formula; symmetry; functional; result
Rb2NaTiOF5; I4mm; r2SCAN; "ab-plane hole mass 6.0 m_e; mh* (∥ c) 10 m_e"
monoclinic VNaCsCl6; No. 5; r2SCAN+U+rVV10; "hole effective mass at 15° from the a axis 4.8 m_e; effective hole mass parallel to b 5.8 m_e; hole mass 15° off the ab-plane normal 14 m_e"
Ca2Cr2O7; C2/m; r2SCAN+U; "effective mass of holes at 3° to the bc-plane normal 6.3 m_e; hole effective mass at 3° from the c axis 25 m_e; effective hole mass parallel to b 26 m_e"
triclinic C12H19NOZn; No. 2; r2SCAN+rVV10; "hole effective mass along a direction 9° from [1−1−1] 2.5 m_e; hole effective mass along a direction 20° from [110] 8.9 m_e; hole effective mass along a direction 24° from [101] 19 m_e"